[DD-r2SCAN] polar orthorhombic HfO2 (Pca21), nearest-neighbor F_{O}–Y_{Hf} pair, in its lowest form at each charge (remark: not checked against measurements): (0/−2) thermodynamic transition level above the valence band edge = 6.15 eV, shift per unit pressure of the (0/-2) defect level measured from the valence band edge, ET − EV = 14 meV/GPa, d(EC − ET)/dp, 0/-2 level = -3 meV/GPa
[rev-vdW-DF2//r2SCAN+rVV10] zinc blende ZnS(110), unpassivated, etch step *SH + *SH → *S + H2S(g) (H2S forming from SH and a neighbouring SH; once the site has reacted with 2 HCl), 1.22 nm² cell (remark: not checked against measurements; other bonds change too; the initial surface may have a lower form): ΔE_rxn before desorption of the products = 0.53 eV
[HSE06 + transition-state theory with r2SCAN prefactors] Cl_O in amorphous In-Zn oxide (In:Zn = 1:5), mean over sites (remark: a learned potential made the glass; not checked against measurements; a lower hop is often missed; one hop doesn't show how mobile it is): log10 Γ for the lowest-barrier hop of Cl to another site, Γ in s⁻¹, q = +1, 100 °C = -3.8, log10 Γ for the lowest-barrier hop of Cl to another site, Γ in s⁻¹, q = +1, 250 °C = 0.9, log10 Γ for the lowest-barrier hop of Cl to another site, Γ in s⁻¹, q = +1, 400 °C = 3.5
[HSE06] ordered Hf0.5Zr0.5O2 (Pc), nearest-neighbor Al_{Hf}–W_{Hf} pair, polar orthorhombic phase, Hf and Zr in alternate (001) planes, charge 0, spin 1/2, about C1 symmetry, nucleus: Zr with 7 O at 2.06 to 2.27 Å, 3.39 Å from the atom with the most spin: ∫(ρ↑ − ρ↓) dV over the atom's Voronoi cell = 0.007 electrons, PAW-sphere s spin population of the atom = 0.002 electrons, d-projected spin magnetization within the atom's PAW sphere = 0.005 electrons
[r2SCAN molecular dynamics] Ge(100)-(2×1), with one Cl on each dimer atom, recoil ejection of Ge from the surface, kick along the outward normal to the Ge atom, which has 4 Ge-Ge bonds to the surface and lies 3.28 Å below the highest atom, 1.28 nm² cell at 0 K, one trajectory after a recoil of 10.42 eV: instantaneous Ek of Ge in the surface-normal direction at 283.16 fs = 0.37 eV
[r2SCAN+rVV10] vitreous LaAlO3, reaction Al-O + H2O → Al-OH + H-O of one molecule with one Al-O bond, at one 1.71 Å bond picked for a low transition state, with the attacked Al bonded to 4 O, and the leaving O to 1 Al and 2 La at angles of 128° and 130° to the bond, at the transition state (remark: a learned potential made the glass; other bonds change too; the attacked bond doesn't fully break): Al–O distance for the scissile bond (attacked to departing atom) = 1.84 Å, Al···O separation of the attacked centre and the guest molecule's O = 2.29 Å, distance d(O–H) between the molecule's O and the H being transferred = 1.59 Å, leaving O–transferred H separation = 1.00 Å
[HISS] 2 H added to a regular C-C bond near the interface of SiO2 on polar-face 4H-SiC (model 4), 1.1 Å into the 4H-SiC from interface 1, the Si face, (0001), of 4H-SiC against SiO2 (remark: one site in one model; the passivant doesn't stay bonded at the defect; its depth differs with its charge; the same calculation in HSE06 missed its lab check): Fermi level above the 4H-SiC VBM at which charge states +2 and 0 have equal formation energy = 0.71 eV
[r2SCAN] cubic Y2O3, nearest-neighbor Al_{Y}–N_{O} pair, charge +2, C1 symmetry, local vibrational mode: the highest of 5, mainly a stretch of O-N (remark: its lab check passed, but had no case like this): wave number within the harmonic approximation = 950 cm⁻¹, harmonic LVM frequency (defect nitrogen as ¹⁵N instead of ¹⁴N) = 934 cm⁻¹, ω_harm (¹⁶O→¹⁸O, one O at 1.41 Å from defect N) = 925 cm⁻¹